a-InGaZnO4 (cooling rate 270 K/ps), Ga atom (neighbours O at 1.80, 1.82 and 1.83 Å; nearest metal Zn at 3.11 Å; 1.75 Å from the defect) with the most spin in its sphere at an O vacancy (charge +1; the missing O was bonded to 1 In, 1 Ga and 2 Zn; nearest metals Ga at 1.8 Å, Zn at 2.1 Å, In at 2.3 Å, Zn at 2.7 Å and Ga at 3.5 Å) | LAK on r2SCAN geometries (remark: a learned potential made the glass; it may ionize in a larger cell; this form is never the stable one in HSE06) | net s spin on the atom (in its PAW sphere) 0.053 electrons | net p spin on the atom (in its PAW sphere) 0.064 electrons | net d spin on the atom (in its PAW sphere) 0.010 electrons